Compound  Case  Theory  Remark  Result
clean Pt(111) compared with amorphous SiO2 with an OH density of 4.1 nm⁻²  initial uptake of MoCl5 after the inhibitor (dimethylamino)trimethylsilane (100 Pa; a layer with a one-molecule gap in each cell wherever it stays), precursor partial pressure 10 Pa  transition-state theory on optB88-vdW//r2SCAN+rVV10 (no better than guessing on published processes)  r2SCAN+rVV10 missed its lab check on sticking probabilities; first steps on ideal surfaces, not a film's selectivity; one patch of a glass that a learned potential made; the slab has a lower form; this approach missed its lab check on selectivity; uptake on Pt(111) may be too high  base-10 logarithm of the uptake rate on Pt(111) relative to SiO2 at 250 °C 5.6
aqueous reaction with reactants H3PO4 and GeF3(OSiH3) and products P(O)(OH)2(OGeF3) and SiH3(OH)  purely implicit solvation in pure water, undissociated molecules at 1 M  LC-ωPBE-D3(BJ)/SMD//B3LYP-D4  checked against only a few measurements  ΔrG(25 °C) 20.0 kJ mol⁻¹
bare Ru(0001)  reaction HfCp(NMe2)3 → Hf(C5H5)(NMe2)2* + NMe2* (HfCp(NMe2)3 = (cyclopentadienyl)tris(dimethylamido)hafnium) at a full inhibitor layer of methanesulfonic acid (bound by MeSO3H → CH3SO3* + ½ H2; 5.7 per nm²), less one molecule per cell,, 1.57 nm² cell, gas at 10 Pa  transition-state theory on rev-vdW-DF2//r2SCAN+rVV10  not checked against measurements; a structure isn't fully relaxed; from a constrained structure, not a true saddle; the inhibitors move aside, over an unknown barrier; with estimated vibrations  decadic logarithm of the rate coefficient in s⁻¹ for reaction out of the adsorbed state at 250 °C -30.3
TS3 (Si–N hydrolysis assisted by H2SO4, Si nitride model cluster Si(NH2)2F-NHSiH3, aqueous phase)  3 further explicit waters, etchant at 1 mol/L, its parts already together, associative path; at this point: Si-O forms  ωB97M-V/SMD//B3LYP-D4  -  Wiberg bond order (WBO) of the silicon–nitrogen bond to the leaving group 0.80; IAO charge on the central Si atom 1.84 e; IAO charge q(N) of the leaving atom -1.20 e; bond order (Wiberg) of the nascent Si–O bond 0.06
atomic hydrogen on the bare Rh(111) surface  surface coverage 1.01 /nm²  RPBE  the same calculation in r2SCAN+rVV10 missed its lab check  adsorption energy, negative when adsorption is favourable -2.67 eV; adsorption energy E_ads, with ½ E(H2) as the adsorbate reference -0.38 eV
gas-phase reaction Rh(thd)3 + H2 → RhH(thd)2 + Hthd  thd: 2,2,6,6-tetramethyl-3,5-heptanedionato  PBE0-D3(BJ)  -  transition-state imaginary wavenumber (magnitude) 361 cm^-1; breaking H-H bond length in the transition state 0.761 Å; Rh-O distance of the breaking bond at the TS 2.788 Å; RTS(O-H) for bond formation 1.876 Å; RTS(Rh-H) for bond formation 2.193 Å
amorphous HfO2 with 6.7 OH per nm²  C atom (bonded to H, 2 C and Zr; one of 5 alike) of intact adsorbed ZrCp(NMe2)3, coverage 0.84 per nm²  PBEsol ΔSCF on r2SCAN+rVV10 geometries  its lab check passed, but had no case like this; one small patch, and a learned potential made the glass; a bond of the surface opens  binding energy Eb of the carbon 1s level with respect to the vacuum level of the surface without adsorbates (calibrated to one measured line) 289.36 eV
gas-phase reaction MoCpMe(CO)3 + NH3 → MoCp(NH2)(CO)3 + CH4  -  transition-state theory on r2SCAN-D4//PBE0-D3(BJ)  not checked against measurements; the barrier from the reactants' complex may be much higher  decadic logarithm of the rate per molecule (s⁻¹) at T = 200 °C with 100 Pa of the co-reactant -20.1; decadic logarithm of the rate per molecule (s⁻¹) at T = 300 °C with 100 Pa of the co-reactant -16.0; decadic logarithm of the rate per molecule (s⁻¹) at T = 400 °C with 100 Pa of the co-reactant -13.2
reaction Mo(PhEt)* → Mo(cyclo[C(CHCH3)CHCHCHCHCH])* + H* on Mo(110)  PhEt: ethylbenzene  r2SCAN+rVV10//rev-vdW-DF2  this method puts whole depositions too far uphill  ΔEr (each adsorbed species calculated separately) -0.67 eV
superlattice of alternating (001) layers of perovskite SrTiO3 and CaHfO3  1 and 1 cation planes in turn, stress-free, space group Pc, pseudocubic axes a ≤ b, single domain at 0 K and fixed strain  DFT (LDA)  the same calculation in r2SCAN+rVV10 missed its lab check; the cell is polar, so this may be a frozen ferroelectric's response; omits the quantum motion that keeps real SrTiO3 non-polar  directionally averaged static relative permittivity εr 54.2; static k value (out of plane) 63.3; εs along a 49.6; static relative permittivity along the b axis 49.6; total (ionic + electronic) dielectric constant in the c direction 63.3
amorphous SiO2 with an areal OH density of 4.1 groups/nm²  reaction O-H* + SiMe3Cl → O-SiMe2Cl* + CH4 (first ligand exchange), 1.45 nm² surface cell  transition-state theory on r2SCAN+rVV10  this method missed its lab check on barriers; one patch of a glass that a learned potential made  log10(k/s⁻¹) from the adsorbed state at 300 °C -5.3; log10(k/s⁻¹) from the adsorbed state at 400 °C -2.8
Pca2₁ HfO2 with 3.12% Ca on cation sites, compensated by vacancies on 1.56% of O sites  (111) layer under equibiaxial strain of +2%, one Hf31CaO63 special quasi-random cell, domain-wall-free switching through Pbcm with oxygen displaced across the cation layers  r2SCAN+rVV10  -  transition-state volume per cation 33.47 Å³; computed electronic band gap (at the transition state) 4.00 eV